When Mg on Ga's site next to Zn on Ga's site in β-Ga2O3 (space group C2/m) (in its lowest form at each charge) is calculated with HSE06 (remark: the pair may not be bound; not checked against measurements), the formation enthalpy change ΔHf of the defect (q = -2, EF = E_VBM) at -1.5% hydrostatic volumetric strain is 115 meV, the formation enthalpy change ΔHf of the defect (q = -2, EF = E_VBM) at +1.5% hydrostatic volumetric strain is -119 meV, the E_form(ε_biax = -2%) − E_form(ε_biax = 0), (001) plane, q = -2, EF = EV is 193 meV, the E_form(ε_biax = +2%) − E_form(ε_biax = 0), (001) plane, q = -2, EF = EV is -445 meV, the formation energy change ΔE_form at the VBM for defect charge -2 (uniaxial stress ∥ [100], -1% strain) is 26 meV and the formation energy change ΔE_form at the VBM for defect charge -2 (uniaxial stress ∥ [100], +1% strain) is -31 meV.
We ran HSE06 on a Ge atom occupying an Al lattice site neighboring a Ge atom occupying an Al lattice site in α-aluminum(III) oxide (space group No. 167) (most stable geometry for each charge state) (remark: not checked against measurements) and found that its ΔE^f (q = 0, hydrostatic, ΔV/V0 = -1.5%) is 315 meV, its ΔE^f (q = 0, hydrostatic, ΔV/V0 = +1.5%) is -308 meV, its ΔE_form (-2% biaxial strain, (001) plane, q = 0) is 760 meV, its ΔE_form (+2% biaxial strain, (001) plane, q = 0) is -768 meV, its ΔE_form (-1% strain, uniaxial stress ∥ [100], q = 0, most stable orientation) is 132 meV and its ΔE_form (+1% strain, uniaxial stress ∥ [100], q = 0, most stable orientation) is -140 meV.
We ran HSE06 on Bi on Ge's site next to C on Ge's site in diamond-cubic Ge (space group Fd-3m) (in its lowest form at each charge) and found that its formation enthalpy change ΔHf of the defect (q = -1, EF = E_VBM) at -1.5% hydrostatic volumetric strain is -37 meV, its formation enthalpy change ΔHf of the defect (q = -1, EF = E_VBM) at +1.5% hydrostatic volumetric strain is 30 meV, its E_f(ε) − E_f(0) for charge state q = -1 with EF at the VBM, biaxial strain ε = -2% in the (001) plane, most favorable orientation is -202 meV, its E_f(ε) − E_f(0) for charge state q = -1 with EF at the VBM, biaxial strain ε = +2% in the (001) plane, most favorable orientation is -160 meV, its strain-induced shift in formation energy for the lowest-energy defect orientation, uniaxial stress along [110], -1% strain, q = -1, EF = E_VBM is -139 meV and its strain-induced shift in formation energy for the lowest-energy defect orientation, uniaxial stress along [110], +1% strain, q = -1, EF = E_VBM is -89 meV.
When a substitutional Bi impurity neighboring a substitutional Au impurity in diamond cubic elemental silicon (space group No. 227) (most stable geometry for each charge state) is calculated with HSE06 (remark: the spin is unsure), the ΔE^f (q = 0, hydrostatic, ΔV/V0 = -1.5%) is 167 meV, the ΔE^f (q = 0, hydrostatic, ΔV/V0 = +1.5%) is -164 meV, the ΔEf at -2% biaxial strain in the (001) plane, lowest-energy defect orientation, q = 0 is 103 meV, the ΔEf at +2% biaxial strain in the (001) plane, lowest-energy defect orientation, q = 0 is -514 meV, the ΔE_form (-1% strain, uniaxial stress ∥ [110], q = 0, most stable orientation) is -49 meV and the ΔE_form (+1% strain, uniaxial stress ∥ [110], q = 0, most stable orientation) is -144 meV.
We ran HSE06 on As on Ga's site next to Te on As's site in zinc-blende GaAs (space group F-43m) (in its lowest form at each charge) and found that its ΔE^f (q = 0, hydrostatic, ΔV/V0 = -1.5%) is 123 meV, its ΔEf at -2% biaxial strain in the (001) plane, lowest-energy defect orientation, q = 0 is 145 meV and its ΔE_form (-1% strain, uniaxial stress ∥ [110], q = 0, most stable orientation) is 36 meV.
We ran HSE06 on a substitutional O impurity neighboring a substitutional B impurity in carbon (space group No. 227) (most stable geometry for each charge state) (remark: the spin is unsure) and found that its formation enthalpy change ΔHf of the defect (q = -1, EF = E_VBM) at -1.5% hydrostatic volumetric strain is 243 meV, its formation enthalpy change ΔHf of the defect (q = -1, EF = E_VBM) at +1.5% hydrostatic volumetric strain is -242 meV, its E_f(ε) − E_f(0) for charge state q = -1 with EF at the VBM, biaxial strain ε = -2% in the (001) plane, most favorable orientation is 224 meV, its E_f(ε) − E_f(0) for charge state q = -1 with EF at the VBM, biaxial strain ε = +2% in the (001) plane, most favorable orientation is -933 meV, its strain-induced shift in formation energy for the lowest-energy defect orientation, uniaxial stress along [110], -1% strain, q = -1, EF = E_VBM is -60 meV and its strain-induced shift in formation energy for the lowest-energy defect orientation, uniaxial stress along [110], +1% strain, q = -1, EF = E_VBM is -275 meV.
We ran HSE06 on Si on Hf's site next to a vacancy of Hf in HfSiO4 (space group I41/amd) (in its lowest form at each charge) (remark: the supercell may bias an open shell's anisotropy; not checked against measurements) and found that its formation enthalpy change ΔHf of the defect (q = -1, EF = E_VBM) at -1.5% hydrostatic volumetric strain is 116 meV, its formation enthalpy change ΔHf of the defect (q = -1, EF = E_VBM) at +1.5% hydrostatic volumetric strain is -194 meV, its E_form(ε_biax = -2%) − E_form(ε_biax = 0), (001) plane, q = -1, EF = EV is -247 meV, its E_form(ε_biax = +2%) − E_form(ε_biax = 0), (001) plane, q = -1, EF = EV is -262 meV, its strain-induced shift in formation energy for the lowest-energy defect orientation, uniaxial stress along [100], -1% strain, q = -1, EF = E_VBM is -72 meV and its strain-induced shift in formation energy for the lowest-energy defect orientation, uniaxial stress along [100], +1% strain, q = -1, EF = E_VBM is -76 meV.
We ran HSE06 on N on P's site next to a vacancy of P in zinc-blende InP (space group F-43m) (in its lowest form at each charge) and found that its formation enthalpy change ΔHf of the defect (q = +1, EF = E_VBM) at -1.5% hydrostatic volumetric strain is -220 meV, its formation enthalpy change ΔHf of the defect (q = +1, EF = E_VBM) at +1.5% hydrostatic volumetric strain is 195 meV, its E_f(ε) − E_f(0) for charge state q = +1 with EF at the VBM, biaxial strain ε = -2% in the (001) plane, most favorable orientation is -329 meV, its E_f(ε) − E_f(0) for charge state q = +1 with EF at the VBM, biaxial strain ε = +2% in the (001) plane, most favorable orientation is 242 meV, its strain-induced shift in formation energy for the lowest-energy defect orientation, uniaxial stress along [110], -1% strain, q = +1, EF = E_VBM is -83 meV and its strain-induced shift in formation energy for the lowest-energy defect orientation, uniaxial stress along [110], +1% strain, q = +1, EF = E_VBM is 43 meV.
When a Sr atom occupying a Zr lattice site neighboring an Al atom occupying a Zr lattice site in monoclinic zirconium(IV) oxide (most stable geometry for each charge state) is calculated with HSE06 (remark: not checked against measurements), the formation enthalpy change ΔHf of the defect (q = -3, EF = E_VBM) at -1.5% hydrostatic volumetric strain is 191 meV, the formation enthalpy change ΔHf of the defect (q = -3, EF = E_VBM) at +1.5% hydrostatic volumetric strain is -149 meV, the E_form(ε_biax = -2%) − E_form(ε_biax = 0), (001) plane, q = -3, EF = EV is 472 meV, the E_form(ε_biax = +2%) − E_form(ε_biax = 0), (001) plane, q = -3, EF = EV is -371 meV, the formation energy change ΔE_form at the VBM for defect charge -3 (uniaxial stress ∥ [100], -1% strain) is 167 meV and the formation energy change ΔE_form at the VBM for defect charge -3 (uniaxial stress ∥ [100], +1% strain) is -166 meV.
When N on O's site next to P on Si's site in ZrSiO4 (space group I41/amd) (in its lowest form at each charge) is calculated with HSE06 (remark: not checked against measurements), the ΔE^f (q = 0, hydrostatic, ΔV/V0 = -1.5%) is -10 meV, the ΔE^f (q = 0, hydrostatic, ΔV/V0 = +1.5%) is 7 meV, the ΔE_form (-2% biaxial strain, (001) plane, q = 0) is 38 meV, the ΔE_form (+2% biaxial strain, (001) plane, q = 0) is -62 meV, the ΔE_form (-1% strain, uniaxial stress ∥ [100], q = 0, most stable orientation) is 6 meV and the ΔE_form (+1% strain, uniaxial stress ∥ [100], q = 0, most stable orientation) is -18 meV.
When B on C's site next to Si on C's site in 4H-SiC (space group P63mc) (in its lowest form at each charge) is calculated with HSE06 (remark: not checked against measurements), the formation enthalpy change ΔHf of the defect (q = +1, EF = E_VBM) at -1.5% hydrostatic volumetric strain is 367 meV, the formation enthalpy change ΔHf of the defect (q = +1, EF = E_VBM) at +1.5% hydrostatic volumetric strain is -364 meV, the E_form(ε_biax = -2%) − E_form(ε_biax = 0), (001) plane, q = +1, EF = EV is 646 meV, the E_form(ε_biax = +2%) − E_form(ε_biax = 0), (001) plane, q = +1, EF = EV is -541 meV, the strain-induced shift in formation energy for the lowest-energy defect orientation, uniaxial stress along [100], -1% strain, q = +1, EF = E_VBM is -30 meV and the strain-induced shift in formation energy for the lowest-energy defect orientation, uniaxial stress along [100], +1% strain, q = +1, EF = E_VBM is -190 meV.
When interstitial F neighboring a Zn atom occupying an In lattice site in bixbyite diindium trioxide (most stable geometry for each charge state) is calculated with HSE06 (remark: the pair may not be bound; not checked against measurements), the formation enthalpy change ΔHf of the defect (q = -2, EF = E_VBM) at -1.5% hydrostatic volumetric strain is 70 meV, the formation enthalpy change ΔHf of the defect (q = -2, EF = E_VBM) at +1.5% hydrostatic volumetric strain is -75 meV, the E_f(ε) − E_f(0) for charge state q = -2 with EF at the VBM, biaxial strain ε = -2% in the (001) plane, most favorable orientation is 33 meV, the E_f(ε) − E_f(0) for charge state q = -2 with EF at the VBM, biaxial strain ε = +2% in the (001) plane, most favorable orientation is -159 meV, the strain-induced shift in formation energy for the lowest-energy defect orientation, uniaxial stress along [110], -1% strain, q = -2, EF = E_VBM is -23 meV and the strain-induced shift in formation energy for the lowest-energy defect orientation, uniaxial stress along [110], +1% strain, q = -2, EF = E_VBM is -47 meV.
We ran HSE06 on a W atom occupying a Hf lattice site neighboring a Ca atom occupying a Hf lattice site in monoclinic hafnium(IV) oxide (most stable geometry for each charge state) (remark: the supercell may bias an open shell's anisotropy; not checked against measurements) and found that its formation enthalpy change ΔHf of the defect (q = -1, EF = E_VBM) at -1.5% hydrostatic volumetric strain is 63 meV, its formation enthalpy change ΔHf of the defect (q = -1, EF = E_VBM) at +1.5% hydrostatic volumetric strain is -62 meV, its E_form(ε_biax = -2%) − E_form(ε_biax = 0), (001) plane, q = -1, EF = EV is 159 meV, its E_form(ε_biax = +2%) − E_form(ε_biax = 0), (001) plane, q = -1, EF = EV is -186 meV, its formation energy change ΔE_form at the VBM for defect charge -1 (uniaxial stress ∥ [100], -1% strain) is 60 meV and its formation energy change ΔE_form at the VBM for defect charge -1 (uniaxial stress ∥ [100], +1% strain) is -61 meV.
We ran HSE06 on a Ge atom occupying a Si lattice site neighboring a C atom occupying a Si lattice site in quartz (silicon(IV) oxide) (space group No. 154) (most stable geometry for each charge state) (remark: the supercell may bias an open shell's anisotropy; not checked against measurements) and found that its formation enthalpy change ΔHf of the defect (q = +1, EF = E_VBM) at -1.5% hydrostatic volumetric strain is -47 meV, its formation enthalpy change ΔHf of the defect (q = +1, EF = E_VBM) at +1.5% hydrostatic volumetric strain is 53 meV, its E_form(ε_biax = -2%) − E_form(ε_biax = 0), (001) plane, q = +1, EF = EV is -132 meV, its E_form(ε_biax = +2%) − E_form(ε_biax = 0), (001) plane, q = +1, EF = EV is 150 meV, its strain-induced shift in formation energy for the lowest-energy defect orientation, uniaxial stress along [100], -1% strain, q = +1, EF = E_VBM is -75 meV and its strain-induced shift in formation energy for the lowest-energy defect orientation, uniaxial stress along [100], +1% strain, q = +1, EF = E_VBM is 20 meV.
When Cl on Se's site next to a vacancy of Zn in zinc-blende ZnSe (space group F-43m) (in its lowest form at each charge) is calculated with HSE06 (remark: not checked against measurements), the formation enthalpy change ΔHf of the defect (q = -1, EF = E_VBM) at -1.5% hydrostatic volumetric strain is -68 meV, the formation enthalpy change ΔHf of the defect (q = -1, EF = E_VBM) at +1.5% hydrostatic volumetric strain is 51 meV, the E_f(ε) − E_f(0) for charge state q = -1 with EF at the VBM, biaxial strain ε = -2% in the (001) plane, most favorable orientation is -154 meV, the E_f(ε) − E_f(0) for charge state q = -1 with EF at the VBM, biaxial strain ε = +2% in the (001) plane, most favorable orientation is -56 meV, the strain-induced shift in formation energy for the lowest-energy defect orientation, uniaxial stress along [110], -1% strain, q = -1, EF = E_VBM is -68 meV and the strain-induced shift in formation energy for the lowest-energy defect orientation, uniaxial stress along [110], +1% strain, q = -1, EF = E_VBM is -15 meV.
We ran HSE06 on a Mg atom occupying a Si lattice site neighboring a C atom occupying a Si lattice site in β-trisilicon tetranitride (space group No. 176) (most stable geometry for each charge state) (remark: not checked against measurements) and found that its ΔE^f (q = 0, hydrostatic, ΔV/V0 = -1.5%) is 41 meV, its ΔE^f (q = 0, hydrostatic, ΔV/V0 = +1.5%) is -58 meV, its ΔE_form (-2% biaxial strain, (001) plane, q = 0) is 339 meV, its ΔE_form (+2% biaxial strain, (001) plane, q = 0) is -577 meV, its ΔE_form (-1% strain, uniaxial stress ∥ [100], q = 0, most stable orientation) is -78 meV and its ΔE_form (+1% strain, uniaxial stress ∥ [100], q = 0, most stable orientation) is -205 meV.
When a S atom occupying a N lattice site neighboring a Ca atom occupying an Al lattice site in wurtzite aluminium nitride (space group No. 186) (most stable geometry for each charge state) is calculated with HSE06 (remark: not checked against measurements), the formation enthalpy change ΔHf of the defect (q = +1, EF = E_VBM) at -1.5% hydrostatic volumetric strain is 474 meV, the formation enthalpy change ΔHf of the defect (q = +1, EF = E_VBM) at +1.5% hydrostatic volumetric strain is -463 meV, the E_form(ε_biax = -2%) − E_form(ε_biax = 0), (001) plane, q = +1, EF = EV is 906 meV, the E_form(ε_biax = +2%) − E_form(ε_biax = 0), (001) plane, q = +1, EF = EV is -888 meV, the strain-induced shift in formation energy for the lowest-energy defect orientation, uniaxial stress along [100], -1% strain, q = +1, EF = E_VBM is 145 meV and the strain-induced shift in formation energy for the lowest-energy defect orientation, uniaxial stress along [100], +1% strain, q = +1, EF = E_VBM is -165 meV.
When a W atom occupying a Hf lattice site neighboring a La atom occupying a Hf lattice site in ordered Hf₀.₅Zr₀.₅O₂ (space group No. 7) (ordered alloy, ground-state structure in each charge state) is calculated with HSE06 (remark: not checked against measurements), the formation enthalpy change ΔHf of the defect (q = +1, EF = E_VBM) at -1.5% hydrostatic volumetric strain is 189 meV, the E_form(ε_biax = -2%) − E_form(ε_biax = 0), (001) plane, q = +1, EF = EV is 362 meV, the formation energy change ΔE_form at the VBM for defect charge +1 (uniaxial stress ∥ [100], -1% strain) is 84 meV and the formation energy change ΔE_form at the VBM for defect charge +1 (uniaxial stress ∥ [100], +1% strain) is -100 meV.